| crystal | symmetry | method | V/N [Å³ per atom] |
|---|---|---|---|
| SrCdI4 | Cmcm | r2SCAN+rVV10 | 43.6 |
| CaPt2Si | Cmcm | r2SCAN meta-GGA | 17.8 |
| Co2Al2S5 | P2/c | r2SCAN+rVV10 | 18.4 |
| Mn3Sc4In6Al11O36 | P321 | r2SCAN meta-GGA | 10.5 |
| ordered Ga0.5Al1.5O3 | I41/amd | r2SCAN+rVV10 | 9.2 |
| ZnIn2SnO6 | Pna21 | r2SCAN+rVV10 | 12.3 |
| MgNb2Si | I4/mcm | r2SCAN meta-GGA | 16.9 |
| GeTa2O7 | Ibam | r2SCAN+rVV10 | 13.3 |
| Sn3Se7 | C2/m | r2SCAN+rVV10 | 27.3 |
| TiGeRuO6 | Cmm2 | r2SCAN meta-GGA | 10.1 |
| CoGaSb2 | P212121 | r2SCAN+rVV10 | 21.5 |
| MgV4O5 | C2/m | r2SCAN+U | 9.9 |
| SiTeO5 | P21 | r2SCAN+rVV10 | 11.9 |
| Cr3ZnB | Cmcm | r2SCAN meta-GGA | 11.3 |
| Ba4CeIr2O12 | R-3m | r2SCAN meta-GGA | 14.8 |
| LiY2CoC2 | P42/mnm | r2SCAN meta-GGA | 16.0 |